{"compound": "Al2Cu2Te3S", "space_group": "C2, monoclinic", "system": "neutral V_Cu", "method": "r2SCAN+rVV10", "change of the net moment by a vacancy [μB]": 0.00}